Relaxed structures from a DFT study of these cases:
- Pt on Si's site with added H near the interface of Si3N4 on Si(001)
- Pt on Si's site near the interface of Si3N4 on Si(001)

They can include metastable forms and reference structures, such as a clean host or a free molecule. Learned potentials proposed many of the starting structures, and made any amorphous part.

A periodic cell (H18N72PtSi162, charge +1, net moment 1 μB), relaxed in r2SCAN:
253
Lattice="11.5491 0 0 0 11.5491 0 0.5542 0.4135 28.1478" pbc="T T T"
N 6.865 3.529 0.031
Si 6.566 8.95 0.042
N 11.407 5.027 0.099
N 6.563 10.639 0.127
H 0.102 5.996 0.266
N 4.041 3.933 0.469
N 4.161 0.222 0.578
Si 9.719 0.458 0.797
Si 9.925 4.557 0.978
Si 9.721 8.469 0.97
Si 2.483 3.457 1.146
Si 5.644 3.796 1.214
Si 2.552 11.517 1.239
Si 2.816 7.72 1.324
Si 5.65 11.412 1.415
Si 5.212 7.831 1.542
Si 9.969 2.368 2.217
Si 2.126 5.659 2.342
Si 9.77 6.39 2.374
Si 5.886 5.806 2.506
Si 9.632 10.204 2.484
Si 5.995 1.915 2.578
Si 2.164 9.63 2.576
Si 2.269 1.802 2.707
Si 5.717 9.672 2.931
Si 8.04 2.158 3.723
Si 0.184 6.049 3.695
Si 0.201 2.143 3.786
Si 7.876 6.045 3.766
Si 0.097 9.876 3.764
Si 3.967 5.766 3.885
Si 7.827 9.842 3.952
Si 4.148 1.925 4.055
Si 3.839 9.727 4.22
Si 0.181 4.105 5.106
Si 7.93 4.076 5.113
Si 0.165 7.916 5.138
Si 0.164 0.217 5.189
Si 7.894 0.265 5.222
Si 7.855 7.877 5.239
Si 4.047 3.923 5.299
Si 3.95 7.691 5.317
Si 4.004 0.115 5.492
Si 9.828 4.054 6.514
Si 9.809 0.171 6.596
Si 2.061 4.026 6.557
Si 6.022 4.026 6.555
Si 2.016 7.838 6.607
Si 5.934 7.829 6.594
Si 9.81 7.843 6.552
Si 2.009 0.195 6.683
Si 6.014 0.178 6.679
Si 9.811 2.144 7.909
Si 9.813 5.934 7.947
Si 9.807 9.758 7.941
Si 2.035 2.147 7.975
Si 5.977 2.141 7.97
Si 2.05 5.924 7.955
Si 5.97 5.924 7.956
Si 5.975 9.746 7.965
Si 2.061 9.758 7.965
Si 4.006 2.149 9.277
Si 7.908 2.142 9.31
Si 11.685 2.143 9.343
Si 7.882 5.939 9.319
Si 11.719 5.92 9.347
Si 4.007 5.957 9.272
Si 7.888 9.718 9.329
Si 11.712 9.727 9.345
Si 4.017 9.754 9.283
Si 4.016 0.17 10.556
Si 7.913 0.168 10.578
Si 11.698 0.166 10.609
Si 7.885 4.046 10.718
Si 3.997 4.067 10.655
Si 4.011 7.84 10.693
Si 7.87 7.812 10.744
Si 11.724 7.81 10.75
Si 11.71 4.037 10.75
Si 5.954 0.179 11.868
Si 2.106 11.719 11.915
Si 5.895 4.085 12.032
Si 9.797 11.663 11.973
Si 2.135 4.082 12.095
Si 9.794 4.064 12.105
Si 2.12 7.825 12.118
Si 5.91 7.819 12.097
Si 9.794 7.775 12.109
Si 5.833 2.074 13.232
Si 2.189 2.06 13.294
Si 9.799 2.051 13.272
Si 2.069 9.853 13.327
Si 5.973 9.864 13.273
Si 9.794 9.749 13.354
Si 2.131 5.93 13.597
Si 5.879 5.906 13.554
Si 9.797 5.916 13.6
Si 7.797 2.015 14.531
Si 11.768 2.022 14.599
Si 4.04 10.087 14.56
Si 7.859 9.735 14.674
Si 11.704 9.776 14.714
Pt 4.032 2.289 14.775
Si 7.803 5.846 14.922
Si 11.759 5.925 14.989
Si 4.019 5.915 15.087
Si 7.856 11.716 15.916
Si 4.112 8.257 15.964
Si 11.63 11.726 16.013
Si 4.001 0.4 16.113
Si 7.857 3.742 16.075
Si 11.726 3.794 16.098
Si 7.767 7.868 16.149
Si 11.835 7.98 16.248
Si 3.982 3.753 16.68
H 9.608 9.79 17.122
Si 9.681 0.686 17.287
Si 9.796 3.161 17.279
Si 9.737 8.304 17.313
Si 1.966 0.258 17.41
Si 2.353 8.685 17.397
Si 6.046 11.724 17.393
Si 5.899 8.539 17.459
Si 6.194 3.219 17.67
Si 1.787 3.316 17.763
N 6.038 10.149 18.166
N 2.112 10.262 18.248
N 1.605 1.647 18.488
N 6.3 1.556 18.465
N 2.771 7.44 18.545
N 5.651 7.391 18.735
H 6.394 6.703 18.826
N 9.809 4.004 18.868
H 11.587 7.191 18.906
H 6.712 10.11 18.941
N 6.662 4.345 18.957
N 1.331 4.539 18.955
N 4.023 5.107 19.438
Si 4.181 6.842 19.411
N 11.135 9.898 19.434
Si 9.925 11.158 19.408
Si 1.358 7.342 19.547
Si 9.824 8.718 19.62
Si 8.238 4.074 19.682
Si 11.329 4.256 19.771
Si 1.248 10.16 19.795
Si 0.775 1.371 20.07
N 8.75 10.08 20.125
N 10.663 0.875 20.231
Si 6.432 1.69 20.234
Si 5.377 4.307 20.197
Si 2.474 4.904 20.275
H 10.041 1.651 20.429
N 1.645 8.745 20.547
N 7.841 2.622 20.619
N 5.117 2.708 20.702
N 0.505 2.931 20.664
N 1.752 6.345 20.825
N 1.594 11.542 20.812
H 4.014 10.269 20.871
N 9.3 7.763 20.987
N 8.403 5.052 21.095
H 6.121 8.644 21.069
N 4.165 7.181 21.185
N 10.959 5.074 21.277
N 6.002 0.563 21.51
Si 2.59 7.739 21.535
H 6.53 5.796 21.613
Si 8.354 9.217 21.606
N 5.788 5.11 21.67
Si 9.604 6.157 21.692
N 6.627 9.221 21.74
N 3.1 4.38 21.816
N 3.995 10.4 21.884
Si 8.31 3.592 22.003
Si 11.256 3.493 22.056
Si 4.893 1.798 22.162
Si 4.293 5.712 22.221
Si 2.661 11.477 22.238
Si 5.707 10.573 22.299
N 3.178 1.58 22.362
N 9.793 2.778 22.387
H 11.601 8.78 22.507
Si 2.514 3.111 22.841
H 11.033 11.567 22.804
N 11.314 7.973 23.049
N 2.419 8.085 23.12
N 0.83 3.042 23.222
N 8.973 9.541 23.233
N 9.296 6.42 23.423
N 7.998 3.809 23.713
N 5.448 2.034 23.818
Si 9.826 8.086 23.836
N 2.106 10.841 23.811
N 10.9 11.523 23.814
N 8.229 0.944 23.859
Si 9.112 2.413 23.91
N 4.225 5.952 23.923
Si 1.112 7.431 23.936
N 6.059 10.824 24.007
N 1.364 5.788 24.091
Si 9.236 11.082 24.181
H 4.442 7.921 24.25
Si 2.677 9.25 24.326
Si 6.595 0.882 24.448
N 3.091 3.531 24.378
H 0.602 5.276 24.527
Si 8.396 5.328 24.484
N 4.31 8.824 24.696
Si 11.991 2.744 24.845
Si 2.831 5.205 24.751
Si 0.807 11.541 24.778
N 7.048 6.303 24.89
Si 5.502 5.641 25.024
N 10.284 2.51 25.078
Si 4.474 2.797 25.073
N 1.413 8.433 25.331
Si 5.566 9.77 25.292
N 1.301 1.486 25.537
N 10.105 8.397 25.559
N 5.246 4.139 25.796
N 11.953 4.086 25.905
N 8.817 10.838 25.858
N 9.12 4.886 26.015
N 6.584 1.009 26.192
N 11.896 10.713 26.15
N 3.932 1.732 26.318
Si 10.312 3.725 26.254
N 6.99 8.841 26.286
Si 11.671 9.036 26.266
Si 6.775 7.076 26.449
Si 8.827 9.225 26.357
N 2.819 5.339 26.491
N 4.756 10.578 26.528
N 5.199 6.52 26.576
Si 2.313 1.716 26.943
Si 5.043 0.634 27.003
H 4.043 10.038 26.998
Si 8.009 11.938 27.033
Si 4.447 5.063 27.075
Si 1.421 4.576 27.163
H 10.268 3.259 27.638
Si 8.587 5.084 27.683
N 7.795 6.583 27.696
Si 12.005 11.075 27.828
N 9.04 1.33 27.903
N 2.061 3.18 27.942
H 2.986 8.317 28.042
N 11.611 9.246 28.034
N 2.043 11.883 27.998
H 7.759 2.975 28.121
H 8.392 7.312 28.077
N 8.848 9.001 28.067

A periodic cell (H18N72PtSi162, charge +2), relaxed in r2SCAN:
253
Lattice="11.5491 0 0 0 11.5491 0 0.5542 0.4135 28.1478" pbc="T T T"
N 6.87 3.531 0.035
Si 6.566 8.952 0.036
N 11.414 5.022 0.106
N 6.569 10.642 0.131
H 0.094 5.999 0.25
N 4.042 3.933 0.469
N 4.162 0.221 0.579
Si 9.725 0.453 0.794
Si 9.928 4.554 0.974
Si 9.721 8.468 0.962
Si 2.485 3.453 1.142
Si 5.644 3.798 1.213
Si 2.555 11.519 1.238
Si 2.816 7.724 1.323
Si 5.652 11.413 1.413
Si 5.213 7.836 1.54
Si 9.968 2.366 2.222
Si 2.127 5.662 2.343
Si 9.769 6.392 2.376
Si 5.885 5.811 2.505
Si 9.633 10.195 2.49
Si 5.995 1.918 2.579
Si 2.162 9.631 2.58
Si 2.271 1.805 2.711
Si 5.716 9.673 2.933
Si 8.039 2.161 3.727
Si 0.183 6.049 3.693
Si 0.204 2.145 3.787
Si 7.876 6.05 3.768
Si 0.095 9.879 3.766
Si 3.968 5.769 3.885
Si 7.823 9.849 3.955
Si 4.15 1.928 4.056
Si 3.837 9.735 4.222
Si 0.181 4.109 5.111
Si 7.929 4.083 5.116
Si 0.162 7.919 5.145
Si 0.163 0.22 5.194
Si 7.892 0.272 5.226
Si 7.855 7.884 5.245
Si 4.047 3.927 5.3
Si 3.953 7.694 5.318
Si 4.005 0.119 5.497
Si 9.828 4.059 6.518
Si 9.807 0.178 6.6
Si 2.062 4.03 6.558
Si 6.022 4.03 6.556
Si 2.017 7.844 6.607
Si 5.933 7.836 6.598
Si 9.807 7.852 6.562
Si 2.008 0.201 6.685
Si 6.014 0.184 6.683
Si 9.809 2.149 7.915
Si 5.976 2.147 7.973
Si 2.034 2.152 7.978
Si 2.052 5.928 7.956
Si 5.967 5.929 7.959
Si 9.811 5.939 7.954
Si 2.063 9.765 7.968
Si 5.974 9.754 7.971
Si 9.806 9.773 7.954
Si 7.903 2.149 9.315
Si 11.686 2.149 9.347
Si 4.005 2.156 9.279
Si 7.878 5.945 9.32
Si 11.722 5.927 9.347
Si 4.007 5.964 9.275
Si 7.879 9.727 9.341
Si 4.016 9.76 9.29
Si 11.716 9.734 9.351
Si 4.014 0.182 10.563
Si 7.908 0.183 10.592
Si 11.701 0.175 10.615
Si 3.994 4.072 10.659
Si 7.883 4.051 10.721
Si 4.01 7.847 10.697
Si 7.87 7.818 10.747
Si 11.708 4.041 10.75
Si 11.725 7.815 10.75
Si 2.111 0.174 11.929
Si 5.94 0.191 11.89
Si 5.891 4.102 12.036
Si 9.797 11.664 11.975
Si 2.134 4.093 12.099
Si 9.794 4.073 12.105
Si 2.118 7.829 12.118
Si 5.909 7.824 12.097
Si 9.795 7.777 12.108
Si 2.159 2.079 13.308
Si 5.857 2.103 13.255
Si 9.802 2.056 13.262
Si 2.065 9.854 13.329
Si 5.979 9.866 13.276
Si 9.795 9.75 13.352
Si 2.127 5.939 13.599
Si 5.882 5.917 13.557
Si 9.797 5.921 13.599
Si 7.817 2.017 14.539
Si 11.749 2.026 14.608
Si 4.04 10.072 14.554
Si 7.865 9.731 14.675
Si 11.701 9.774 14.715
Pt 4.024 2.261 14.779
Si 7.806 5.849 14.922
Si 11.757 5.929 14.991
Si 4.019 5.92 15.081
Si 7.862 11.712 15.914
Si 4.114 8.252 15.968
Si 11.621 11.723 16.011
Si 4.003 0.377 16.119
Si 7.867 3.747 16.073
Si 11.718 3.8 16.097
Si 7.771 7.867 16.15
Si 11.833 7.981 16.249
Si 3.986 3.765 16.667
H 9.606 9.792 17.12
Si 9.679 0.686 17.293
Si 9.797 3.16 17.284
Si 9.738 8.307 17.316
Si 2.351 8.682 17.396
Si 6.056 11.715 17.394
Si 1.955 11.802 17.409
Si 5.904 8.532 17.46
Si 6.208 3.207 17.664
Si 1.776 3.308 17.756
N 6.045 10.143 18.164
N 2.108 10.259 18.243
N 6.304 1.549 18.46
N 1.603 1.643 18.481
N 2.769 7.433 18.537
N 5.65 7.382 18.729
H 6.399 6.704 18.837
N 9.809 4.002 18.868
N 6.662 4.336 18.949
N 1.33 4.532 18.946
H 11.586 7.186 18.899
H 6.705 10.103 18.951
N 4.02 5.093 19.419
Si 4.178 6.833 19.404
N 11.135 9.896 19.433
Si 9.925 11.156 19.415
Si 1.356 7.335 19.542
Si 9.822 8.717 19.623
Si 8.237 4.071 19.681
Si 11.329 4.254 19.77
Si 1.247 10.156 19.796
Si 0.777 1.369 20.072
N 8.75 10.08 20.128
N 10.665 0.877 20.227
Si 6.434 1.684 20.235
Si 5.374 4.297 20.189
Si 2.472 4.894 20.27
H 10.043 1.651 20.436
N 1.646 8.738 20.54
N 7.84 2.62 20.616
N 5.114 2.698 20.694
N 0.51 2.931 20.663
N 1.752 6.337 20.817
N 1.596 11.539 20.809
H 4.016 10.265 20.869
N 9.299 7.761 20.985
N 8.402 5.05 21.092
H 6.117 8.631 21.078
N 4.163 7.169 21.175
N 10.958 5.071 21.275
N 6.003 0.557 21.508
Si 2.589 7.731 21.531
H 6.53 5.788 21.601
Si 8.351 9.214 21.609
N 5.786 5.103 21.659
Si 9.604 6.155 21.69
N 6.626 9.216 21.74
N 3.102 4.374 21.81
N 3.996 10.396 21.883
Si 8.31 3.59 22.002
Si 11.257 3.491 22.056
Si 4.892 1.793 22.159
Si 4.294 5.705 22.217
Si 2.663 11.473 22.238
Si 5.707 10.568 22.3
N 3.178 1.576 22.36
N 9.794 2.775 22.384
H 11.602 8.781 22.51
Si 2.514 3.107 22.84
H 11.036 11.563 22.804
N 11.314 7.969 23.045
N 2.42 8.08 23.115
N 0.83 3.04 23.222
N 8.974 9.538 23.233
N 9.296 6.418 23.421
N 7.999 3.808 23.711
N 5.449 2.032 23.815
Si 9.827 8.083 23.834
N 2.107 10.837 23.809
N 10.901 11.522 23.813
N 8.23 0.942 23.857
Si 9.112 2.411 23.908
N 4.227 5.947 23.918
Si 1.112 7.426 23.931
N 6.059 10.822 24.006
N 1.365 5.784 24.087
H 4.445 7.919 24.249
Si 9.238 11.08 24.179
Si 2.677 9.245 24.321
Si 6.596 0.88 24.444
N 3.092 3.528 24.376
H 0.602 5.272 24.52
Si 8.396 5.328 24.481
Si 2.832 5.202 24.748
N 4.31 8.822 24.696
Si 11.99 2.741 24.845
Si 0.808 11.538 24.776
N 7.049 6.303 24.889
Si 5.503 5.64 25.022
N 10.283 2.509 25.078
Si 4.476 2.795 25.07
N 1.413 8.428 25.326
Si 5.565 9.769 25.291
N 1.302 1.483 25.536
N 10.106 8.394 25.557
N 5.248 4.137 25.794
N 11.951 4.083 25.907
N 8.821 10.838 25.858
N 9.119 4.889 26.014
N 11.9 10.71 26.149
N 6.586 1.007 26.19
N 3.934 1.73 26.317
Si 10.31 3.725 26.251
N 6.991 8.841 26.287
Si 11.673 9.031 26.262
Si 6.774 7.076 26.447
Si 8.829 9.225 26.354
N 2.819 5.335 26.489
N 4.761 10.576 26.531
N 5.198 6.519 26.575
Si 2.315 1.715 26.939
Si 5.045 0.633 27.001
H 4.037 10.039 26.991
Si 8.012 11.938 27.029
Si 4.448 5.061 27.072
Si 1.424 4.573 27.161
H 10.255 3.266 27.64
Si 8.586 5.087 27.679
N 7.792 6.585 27.699
Si 12.01 11.068 27.825
N 9.045 1.326 27.906
N 2.062 3.178 27.942
H 2.983 8.321 28.043
N 11.614 9.242 28.033
N 2.044 11.883 28.001
H 7.757 2.976 28.119
H 8.391 7.313 28.076
N 8.849 9.002 28.065

A periodic cell (H18N72PtSi162, charge +2), relaxed in r2SCAN:
253
Lattice="11.5491 0 0 0 11.5491 0 0.5542 0.4135 28.1478" pbc="T T T"
N 6.865 3.526 0.028
N 11.41 5.027 0.09
Si 6.573 8.949 0.052
N 6.566 10.637 0.126
H 0.107 5.995 0.263
N 4.044 3.934 0.462
N 4.165 0.221 0.572
Si 9.723 0.457 0.797
Si 9.933 4.553 0.98
Si 9.73 8.464 0.973
Si 2.487 3.459 1.145
Si 5.646 3.795 1.214
Si 2.557 11.517 1.239
Si 2.819 7.721 1.326
Si 5.653 11.412 1.414
Si 5.215 7.83 1.547
Si 9.975 2.364 2.219
Si 2.13 5.659 2.341
Si 9.776 6.385 2.374
Si 5.89 5.803 2.507
Si 9.637 10.203 2.484
Si 5.998 1.913 2.578
Si 2.167 9.632 2.576
Si 2.274 1.801 2.705
Si 5.721 9.674 2.932
Si 8.043 2.153 3.723
Si 0.187 6.045 3.696
Si 0.206 2.137 3.788
Si 7.88 6.041 3.766
Si 0.101 9.875 3.768
Si 3.97 5.763 3.884
Si 7.831 9.841 3.953
Si 4.151 1.921 4.055
Si 3.842 9.726 4.22
Si 0.186 4.099 5.105
Si 7.932 4.07 5.112
Si 0.166 7.912 5.136
Si 0.166 0.214 5.195
Si 7.896 0.263 5.227
Si 7.857 7.874 5.237
Si 4.05 3.918 5.297
Si 3.951 7.688 5.314
Si 4.005 0.113 5.495
Si 9.831 4.048 6.51
Si 9.811 0.17 6.605
Si 2.065 4.021 6.555
Si 6.023 4.021 6.554
Si 2.018 7.831 6.603
Si 5.934 7.823 6.59
Si 9.811 7.84 6.551
Si 2.012 0.19 6.689
Si 6.014 0.174 6.684
Si 9.812 2.147 7.917
Si 9.813 5.927 7.939
Si 9.806 9.751 7.948
Si 2.039 2.146 7.979
Si 5.976 2.139 7.974
Si 2.053 5.918 7.951
Si 5.969 5.919 7.952
Si 2.062 9.747 7.963
Si 5.974 9.736 7.962
Si 4.006 2.147 9.287
Si 7.904 2.151 9.316
Si 11.691 2.152 9.35
Si 4.007 5.946 9.272
Si 7.883 5.934 9.31
Si 11.716 5.913 9.335
Si 4.016 9.734 9.28
Si 7.882 9.708 9.333
Si 11.717 9.715 9.349
Si 4.015 11.7 10.541
Si 7.923 0.169 10.566
Si 11.689 0.164 10.595
Si 3.993 4.067 10.669
Si 7.877 4.058 10.728
Si 4.01 7.821 10.698
Si 7.87 7.794 10.746
Si 11.718 4.05 10.759
Si 11.722 7.787 10.75
Si 2.104 11.699 11.916
Si 5.952 11.714 11.868
Si 9.797 11.662 11.971
Si 2.139 4.109 12.12
Si 5.883 4.121 12.054
Si 9.795 4.075 12.103
Si 2.115 7.785 12.121
Si 5.909 7.785 12.1
Si 9.793 7.767 12.112
Si 5.949 2.115 13.205
Si 2.092 2.091 13.273
Si 9.808 2.059 13.256
Si 9.792 9.746 13.348
Si 2.041 9.806 13.309
Si 5.997 9.825 13.256
Si 5.86 5.91 13.623
Si 9.794 5.914 13.61
Si 2.145 5.929 13.667
Pt 4.042 0.989 13.942
Si 7.845 2.011 14.537
Si 4.034 10.064 14.512
Si 11.733 2.016 14.607
Si 7.865 9.729 14.674
Si 11.694 9.775 14.713
Si 7.806 5.848 14.941
Si 11.748 5.928 15.01
Si 4.018 6.018 15.227
Si 7.864 11.712 15.914
Si 4.113 8.33 15.998
Si 11.62 11.721 16.018
Si 7.839 3.74 16.077
Si 11.711 3.79 16.099
Si 4.003 0.372 16.167
Si 7.771 7.873 16.157
Si 11.818 7.99 16.253
H 9.597 9.806 17.141
Si 9.676 0.678 17.302
Si 9.78 3.146 17.295
Si 9.73 8.32 17.325
Si 1.943 0.277 17.412
Si 3.972 4.279 17.438
Si 2.328 8.72 17.388
Si 6.071 11.734 17.393
Si 5.917 8.577 17.461
Si 6.198 3.209 17.699
Si 1.743 3.303 17.785
N 6.079 10.171 18.187
N 2.104 10.283 18.256
N 1.574 1.647 18.51
N 6.338 1.551 18.477
N 2.753 7.434 18.513
N 5.633 7.4 18.712
N 9.795 3.997 18.882
N 1.27 4.553 18.945
H 6.423 6.801 18.93
H 11.566 7.193 18.885
H 6.787 10.14 18.933
N 6.691 4.347 18.966
N 4.005 5.047 19.241
Si 4.161 6.872 19.37
N 11.127 9.903 19.447
Si 9.917 11.164 19.43
Si 1.336 7.346 19.52
Si 9.815 8.723 19.631
Si 8.245 4.072 19.709
Si 11.292 4.254 19.785
Si 1.239 10.169 19.799
Si 0.758 1.37 20.092
N 8.742 10.082 20.138
Si 6.451 1.67 20.242
Si 5.405 4.269 20.177
N 10.65 0.878 20.263
Si 2.395 4.889 20.266
H 10.026 1.646 20.489
N 1.645 8.739 20.521
N 7.838 2.625 20.643
N 5.116 2.688 20.685
N 0.51 2.943 20.673
N 1.727 6.344 20.8
H 4.035 10.311 20.85
N 1.585 11.54 20.824
N 9.294 7.762 20.992
H 6.148 8.688 21.013
N 8.398 5.054 21.118
N 4.13 7.123 21.126
N 10.95 5.076 21.288
N 6.008 0.55 21.508
H 6.524 5.794 21.549
Si 2.57 7.734 21.517
N 5.762 5.128 21.602
Si 8.356 9.216 21.624
Si 9.602 6.163 21.71
N 6.628 9.207 21.746
N 3.115 4.373 21.753
N 4 10.395 21.868
Si 8.318 3.59 22.026
Si 11.258 3.499 22.071
Si 4.9 1.78 22.161
Si 4.283 5.702 22.205
Si 2.665 11.468 22.239
N 3.185 1.574 22.345
Si 5.711 10.561 22.307
N 9.8 2.777 22.398
H 11.602 8.803 22.537
Si 2.523 3.102 22.82
H 11.04 11.564 22.805
N 11.32 7.971 23.044
N 2.432 8.078 23.103
N 0.845 3.046 23.218
N 8.98 9.535 23.242
N 9.31 6.417 23.437
N 8.002 3.805 23.726
N 5.459 2.026 23.808
Si 9.837 8.082 23.849
N 2.118 10.834 23.806
N 10.911 11.518 23.815
N 8.239 0.938 23.858
Si 9.119 2.406 23.924
N 4.239 5.944 23.897
Si 1.121 7.427 23.928
N 6.067 10.816 24.006
N 1.381 5.782 24.065
H 4.461 7.916 24.237
Si 9.248 11.078 24.19
N 3.117 3.535 24.341
Si 2.689 9.242 24.321
Si 6.605 0.873 24.448
H 0.622 5.27 24.51
Si 8.407 5.325 24.499
Si 2.842 5.2 24.741
N 4.324 8.819 24.68
Si 12.002 2.742 24.845
Si 0.819 11.537 24.779
N 7.058 6.302 24.887
Si 5.512 5.642 25.018
N 10.297 2.507 25.081
Si 4.486 2.793 25.064
N 1.424 8.427 25.32
Si 5.576 9.762 25.297
N 1.317 1.485 25.527
N 10.117 8.396 25.564
N 5.251 4.14 25.782
N 11.965 4.092 25.892
N 8.826 10.835 25.862
N 9.13 4.881 26.023
N 11.914 10.708 26.149
N 6.589 1.004 26.188
N 3.939 1.733 26.309
Si 10.328 3.724 26.259
N 6.996 8.839 26.285
Si 11.685 9.031 26.269
Si 6.78 7.076 26.449
Si 8.835 9.223 26.364
N 2.827 5.333 26.476
N 4.753 10.577 26.517
N 5.2 6.52 26.561
Si 2.322 1.716 26.942
Si 5.047 0.631 27
H 4.053 10.033 27.004
Si 8.014 11.938 27.037
Si 4.454 5.06 27.068
Si 1.428 4.577 27.158
H 10.301 3.255 27.642
Si 8.591 5.079 27.691
N 7.798 6.58 27.694
Si 12.013 11.074 27.829
N 9.047 1.333 27.9
N 2.067 3.182 27.935
H 2.993 8.318 28.042
N 11.619 9.243 28.033
N 2.05 11.884 27.995
H 7.762 2.972 28.123
H 8.391 7.309 28.082
N 8.854 8.997 28.071
